First-principles data

1. K2PbBi2O6 [C2/m]: DFT (r2SCAN) hole eff. mass (a direction) 1.4 m0, b-axis hole mass mh,b 7.5 m0, hole effective mass perpendicular to the ab plane 25 m0
2. C5H4BaN2O5 [P-1]: r2SCAN+rVV10 mh* (2° from a) 6.6 m0
3. Ag2CuPSe4 [I-4]: DFT (r2SCAN) ab-plane hole mass 0.83 m0, hole effective mass along the c axis 0.91 m0
4. K2Co(SeO3)2 [C2/m]: r2SCAN+U b-axis hole mass mh,b 9.8 m0, hole eff. mass (a direction) 13 m0
5. TlBaNpS4 [I4mm]: r2SCAN+rVV10 ab-plane hole mass 3.1 m0, hole effective mass along the c axis 19 m0
6. AlNS2Cl4 [Pnma]: r2SCAN+rVV10 b-axis hole mass mh,b 1.7 m0, hole effective mass along the c axis 7.6 m0, hole eff. mass (a direction) 8.0 m0
7. PdSO3 [C2/m]: r2SCAN+rVV10 hole eff. mass (a direction) 0.84 m0, b-axis hole mass mh,b 5.9 m0
8. Li3Ca2OsO6 [C2/m]: DFT (r2SCAN) mh* (20° from a) 8.9 m0, m* of holes at 20° from the normal to (001) 14 m0, b-axis hole mass mh,b 30 m0
9. Na2BaBr4 [Cmcm]: r2SCAN+rVV10 hole effective mass along the c axis 1.6 m0, b-axis hole mass mh,b 2.7 m0, hole eff. mass (a direction) 4.2 m0
10. La3ScTe6 [Pnnm]: r2SCAN+rVV10 b-axis hole mass mh,b 0.19 m0, hole effective mass along the c axis 0.64 m0, hole eff. mass (a direction) 0.95 m0
11. KSn3Cl7 [C2/m]: r2SCAN+rVV10 hole eff. mass (2° from [101]) 0.84 m0, b-axis hole mass mh,b 1.5 m0, hole eff. mass (13° from [10−1]) 5.0 m0
12. Ti2V(PO4)3 [R-3c]: r2SCAN+U ab-plane hole mass 10 m0, hole effective mass along the c axis 2.0 m0